rhombohedral Mg2HfSiO6 (#146) / DFT (PBEsol) / ρ_calc 5.853 g/cm^3 / ⟨d_NN⟩ 1.879 Å / unit-cell edge length a 5.058 Å / unit-cell parameter c 13.49 Å / Hf-site bond length averaged over the 6 nearest neighbours 2.088 Å
hcp Lu / DFT (PBE) / ρ_calc 9.968 g/cm^3 / ⟨d_NN⟩ 3.404 Å / unit-cell edge length a 3.507 Å / unit-cell parameter c 5.474 Å / Lu-site bond length averaged over the 12 nearest neighbours 3.456 Å [experiment: density 9.84 g/cm³ (hcp), a = 3.51, c = 5.55 Å (hcp, 298 K)]